vdW-DF3-opt1 run on SrLa2Hg3 in P4/mmm, +3% shear strain between [100] and [001] finished: near-Fermi-level density of states (DOS, window half-width ≈ 0.2 eV) = 1.011 states/eV per atom, strain energy Es = 2.055 meV atom⁻¹, τ = 0.753 GPa
r²SCAN run on Zn₂ScPd₂ in C2/m finished: near-Fermi-level density of states (DOS, window half-width ≈ 0.2 eV) = 0.381 states/eV per atom
WC run on boron arsenide in P6₃/mmc finished: near-Fermi-level density of states (DOS, window half-width ≈ 0.2 eV) = 0.317 states/eV per atom, average Fermi velocity = 11.36 10⁵ m/s
r2SCAN+D3(BJ) run on TaPt in P4/nmm, (100)-plane biaxial strain: +1.5% finished: near-Fermi-level density of states (DOS, window half-width ≈ 0.2 eV) = 0.419 states/eV per atom, average Fermi velocity = 6.155 10⁵ m/s, strain energy Es = 5.859 meV atom⁻¹, average in-plane normal stress (+ tensile, − compressive) = 3.615 GPa
r²SCAN run on IrPt3 in Pm-3m, on the lattice of IrRh3 finished: near-Fermi-level density of states (DOS, window half-width ≈ 0.2 eV) = 1.258 states/eV per atom, Drude ħω_p (rms average over x, y and z) = 9.016 eV, directionally averaged resistivity–mean free path product = 3.888 10⁻¹⁶ Ω m²
r²SCAN run on IrRh₂Pt in I4̄m2 finished: near-Fermi-level density of states (DOS, window half-width ≈ 0.2 eV) = 1.255 states/eV per atom, average Fermi velocity = 4.326 10⁵ m/s, Drude ħω_p (rms average over x, y and z) = 8.028 eV, free-carrier plasma energy in the ab plane = 8.292 eV, ħω_p,c = 7.471 eV, directionally averaged resistivity–mean free path product = 4.362 10⁻¹⁶ Ω m²
DFT-LDA run on Pt₂LiB in P3̄m1 finished: near-Fermi-level density of states (DOS, window half-width ≈ 0.2 eV) = 0.300 states/eV per atom, average Fermi velocity = 5.384 10⁵ m/s
optB88-vdW run on CuIr3 in Cmmm, -1.2% uniaxial strain along [100] finished: near-Fermi-level density of states (DOS, window half-width ≈ 0.2 eV) = 1.544 states/eV per atom, average Fermi velocity = 3.235 10⁵ m/s, strain energy Es = 1.926 meV atom⁻¹, σ_uniaxial (tensile > 0) = -3.929 GPa